Calculations on CdO₆Sb₂ [P3̄1m, trigonal] with r²SCAN yield a theoretical Kane energy of the transition across the least direct gap of 1.74 eV.
Calculations on BaSrCu4O4 [I-4m2] with r²SCAN yield a theoretical Kane energy of the transition across the least direct gap of 0.00 eV.
Calculations on CuPt-type In₀.₅Ga₀.₅P with r²SCAN yield a theoretical Kane energy of the transition across the least direct gap of 4.14 eV.
Calculations on BaLaO₉RbTi₃ [Cm, monoclinic] (gap: HSE06, wavelength: 1550, thickness: 500) with r²SCAN yield a theoretical Kane energy of the transition across the least direct gap of 0.09 eV.